compound	symmetry	theory	bulk modulus [GPa]
HfZrMo2Si2	Cm, #8	PBEsol	189
Mg4N2ClI	R-3m, #166	PBEsol	79